Simulation summary

DFT-r2SCAN run on chalcopyrite cadmium tin diarsenide, oxygen incorporated on the arsenic sublattice, 6.25% O finished: calculated gap between filled and empty levels = 0.000 eV
evGW0@r2SCAN run on monoclinic La₂ScInO₆ [P2₁/c, No. 14], lead incorporated on the indium sublattice, 1 in 4 finished: calculated gap between filled and empty levels = 1.396 eV
PBE0 run on tetragonal TiVMo₂O₁₀ [P4, No. 75] finished: calculated gap between filled and empty levels = 3.366 eV, largest spin moment on one atom = 1.005 μB
DFT-HSE06 run on cubic ordered W₀.₂₅Mo₀.₇₅ [Fm3̄m, No. 225], iron incorporated on the molybdenum sublattice (next to 4 Mo and 4 W), 16.7% Fe (remark: doubtful: the moment doesn't fit the electron count, so bands are partly filled on this k-mesh) finished: calculated gap between filled and empty levels = 0.000 eV, net spin moment of the cell = 2.111 μB, largest spin moment on one atom = 3.049 μB
DFT-PBEsol run on La2FeAlO6 [C2/m] (remark: not the ground state) finished: calculated gap between filled and empty levels = 0.412 eV
PBEsol+D3(BJ) run on monoclinic Ga₅AlN₅P [Cm, No. 8] finished: calculated gap between filled and empty levels = 0.000 eV
DFT-PBEsol run on trigonal HfTi₇Al₂N₆ [P3m1, No. 156] finished: calculated gap between filled and empty levels = 0.000 eV
vdW-DF-cx run on AgFeS2 [I-42d] finished: calculated gap between filled and empty levels = 0.125 eV
HISS run on Ca3Co2O6 [R-3c] finished: calculated gap between filled and empty levels = 3.129 eV, largest spin moment on one atom = 3.164 μB [expt.: ordered moment = 5.3 μB (for Co, CoII site, long-period incommensurate structure, moments along c, neutron diffraction)]
DFT-HSE06 run on triclinic BaCuP₂O₇ [P1̄, No. 2], strontium incorporated on the barium sublattice, 1 in 4 finished: calculated gap between filled and empty levels = 3.977 eV, net spin moment of the cell = 4 μB, largest spin moment on one atom = 0.800 μB
WC run on ScCuZrSe4 [Imma], Ti substituting for Sc, 1 in 4 finished: calculated gap between filled and empty levels = 0.000 eV
DFT-r2SCAN run on Ga7PAs6 [Cm], neutral As vacancy (site 4 of 6), 28-atom cell finished: calculated gap between filled and empty levels = 0.000 eV
DFT-r2SCAN run on monoclinic Ag₂HgSnSe₂Te₂ [C2, No. 5], lead incorporated on the silver sublattice, 1 in 8 finished: calculated gap between filled and empty levels = 0.000 eV
DFT-PBEsol run on trigonal Ga₅AlP₃As₃ [P3m1, No. 156], neutral arsenic vacancy defect (site 1 of 3), 36-atom cell finished: calculated gap between filled and empty levels = 0.000 eV
SG4 run on tetragonal In₅Ga₂N₇ [I4̄m2, No. 119] finished: calculated gap between filled and empty levels = 0.000 eV
r2SCAN+D3(BJ) run on tetragonal potassium bromoplatinite [P4/mmm, No. 123], selenium incorporated on the bromine sublattice, 1 in 16 finished: calculated gap between filled and empty levels = 0.553 eV
DD-RSH-CAM run on LiBaPO4 [Cc], Si substituting for P, 1 in 6 finished: calculated gap between filled and empty levels = 5.252 eV, net spin moment of the cell = 1 μB, largest spin moment on one atom = 0.558 μB
DFT-HSE06 run on HfSn4S2Se8 [P3m1], Fe substituting for Sn (site 2 of 4), 1 in 12 (remark: doubtful: the run may have ended in a false, metastable or unconverged electronic or spin state) finished: calculated gap between filled and empty levels = 0.000 eV
DFT-PBEsol run on Pb4SnS3Se2 [Imm2] finished: calculated gap between filled and empty levels = 0.028 eV
DFT (LDA) run on hexagonal diamond elemental silicon, tellurium at a substitutional site, 1 in 72 finished: calculated gap between filled and empty levels = 0.000 eV
optPBE-vdW run on orthorhombic ordered InAs₀.₂₅Sb₀.₇₅ [Pmm2, No. 25] finished: calculated gap between filled and empty levels = 0.000 eV
DFT (LDA) run on monoclinic ordered Sn₀.₃₇₅Ge₀.₀₆₂₅Si₀.₅₆₂₅ [Cm, No. 8] finished: calculated gap between filled and empty levels = 0.000 eV
HSE12 run on TiO2-II [Pbcn], Co substituting for Ti, 6.25% Co finished: calculated gap between filled and empty levels = 2.129 eV, net spin moment of the cell = 1 μB, largest spin moment on one atom = 1.262 μB
DFT-PBEsol run on monoclinic YSc₄AlN₆ [C2/m, No. 12] finished: calculated gap between filled and empty levels = 0.138 eV